When V3WCN2 (Imm2) (+1.2% biaxial strain in the (010) plane) is calculated with DFT-r2SCAN, the maximum first-shell bond length around nitrogen is 2.146 angstrom and the lattice strain Δd/d0 of the (010) planes is -0.421 %. When SbAs3Se6 (P21/m) is calculated with r2SCAN+D3(BJ), the V/N is 25 Å3/atom. We ran MACE-MPA-0 (machine-learned potential) on orthorhombic LuCo (Cmcm) (remark: without LO-TO splitting) and found that its top zone-centre optical mode is 235 cm⁻¹. When cubic Pb2ScBiO6 (Fm-3m) is calculated with DFT-PBEsol, the calculated band gap is 1.9 eV. We ran PET-OMat-S (machine-learned potential) on rhombohedral Hf2Al2NbN5 (R-3m) and found that its formation energy per atom is -1.3 eV per atom. We ran vdW-DF2 on Sc2ZnSb4 (P-4m2) (remark: doubtful: the k-mesh, or the interpolation on it, may be too coarse) and found that its DOS within ~0.2 eV of EF is 0.401 states/eV per atom. When orthorhombic NaLaZr2O6 (Pmn21) is calculated with DFT-HSE06, the V/N is 13 Å3/atom. When tetragonal ZrPt5Ag2 (I4/mmm) is calculated with EAM (force field), the minimum optical phonon frequency ω_min at the Γ point (imaginary modes negative) is 53.55 cm⁻¹. When YAlB2O6 (R-3) is calculated with DFT-HSE06, the V/N is 10 Å3/atom. When NiAs-type CrS (P63/mmc) (on the lattice of TiS) is calculated with DFT-r2SCAN, the avg. NN distance rNN is 2.476 angstrom and the average Cr-site bond length (6 nearest neighbors) is 2.476 angstrom. We ran DD-r2SCANH on monoclinic C5H8F4N2O (C2/c) (+0.75% biaxial strain in the (001) plane) and found that its calculated band gap is 9.4 eV. We ran BEEF-vdW on Rh5Ag (Cmmm) and found that its formation energy per atom is 0.2 eV per atom. When tetragonal YScSe (P4/nmm) (+1.6% biaxial strain in the (001) plane, other dimensions held) is calculated with DFT-r2SCAN, the DOS within ~0.2 eV of EF is 0.796 states/eV per atom, the strain energy per atom is 6.275 meV/atom and the avg. in-plane stress (+ = tension) is 2.844 GPa. When tetragonal Ti2Pd2Co2ZnAl (P-4m2) is calculated with DFT-r2SCAN, the elastic stiffness c33 is 241.9 GPa, the elastic stiffness c44 is 98.11 GPa, the Voigt-Reuss-Hill Poisson ratio ν_VRH is 0.337, the isotropic aggregate VP is 5.828 km s⁻¹, the isotropic aggregate VS is 2.893 km s⁻¹ and the Debye characteristic temperature from elastic data is 407.2 K. When hexagonal LuF3 (P63/m) is calculated with DFT-HSE06, the calculated minimum direct energy gap is 10.64 eV. When rhombohedral Y3Pd2Al7 (R-3m) is calculated with mBEEF, the DOS within ~0.4 eV of EF is 0.442 states/eV per atom. When orthorhombic Pt3Ir2PdNi6 (Pmm2) is calculated with DFT-PBEsol, the magnetic moment is 0.4 Bohr magnetons per atom. When TcPt3O6 (Cmmm) is calculated with r2SCAN+rVV10, the DOS within ~0.2 eV of EF is 0.321 states/eV per atom. When tetragonal LiAgIn2Se4 (I-4) is calculated with DFT-HSE06, the length of lattice vector a is 6.091 angstrom, the c-axis lattice parameter is 11.78 angstrom, the crystal density is 5.017 g cm⁻³, the avg. NN distance rNN is 2.589 angstrom, the distance from indium to the closest atom in its first coordination shell is 2.598 angstrom and the maximum first-shell bond length around indium is 2.601 angstrom. When monoclinic Ir7Ni3 (C2/m) (+2.25% biaxial strain in the (001) plane, other dimensions held) is calculated with DFT-r2SCAN (remark: doubtful), the magnetic moment is 0.5 Bohr magnetons per atom. When trigonal ordered Sn0.4375Ge0.4375Si0.125 (P3m1) (-1% biaxial strain in the (10-10) plane) is calculated with DFT-r2SCAN, the strain energy per atom is 2.368 meV/atom and the avg. in-plane stress (+ = tension) is -1.320 GPa. We ran revTPSS on tetragonal LaCoC2 (P4/nmm) and found that its DOS within ~0.2 eV of EF is 0.280 states/eV per atom. When tetragonal YPd5Te (P4/mmm) is calculated with BEEF-vdW, the V/N is 19 Å3/atom. When Al7As5Sb2 (R3m) is calculated with PET-OMAD-S+D3(BJ) (machine-learned potential), the minimum optical phonon frequency ω_min at the Γ point (imaginary modes negative) is 32.96 cm⁻¹.